First-principles data

DFT (PBEsol) predicts that the point defect Co_Ni in IrNi2Zn3Zr3 (P-62m) (sublattice concentration 1/6) has a N(E) within ~0.4 eV of EF of 0.717 states/eV per atom.

DFT (PBEsol) gives the point defect Y_Ti in α-Cr2Ti (sublattice concentration 1/8) a N(E) within ~0.4 eV of EF of 0.795 states/eV per atom.